Simulation summary

According to HSE06 on r²SCAN geometries, a Zn atom (bonded to 5 O; 3.70 Å from the defect) at interstitial H (charge +1; as a hydroxyl; nearest metals Zn at 2.4 Å, Ga at 2.6 Å, Ga at 2.6 Å, In at 3.1 Å and Zn at 3.2 Å) in a-InGaZnO4 (low density, 5.53 g/cc) (remark: such values missed their lab check; a learned potential made the glass) has a ⁶⁷Zn quadrupole coupling constant (C_Q) of -21.5 MHz.